DFT results

[optB88-vdW on rev-vdW-DF2 geometries] pristine NiAl(110), ordered monolayer of the alkyne C14H26 (R-C≡CH → RCC* + ½ H2, R = dodecyl), 2-molecule cell, 3.46 molecules/nm² (remark: not checked against measurements): reaction energy per molecule (from the uncoated surface and the gas, negative if favourable) = -2.35 eV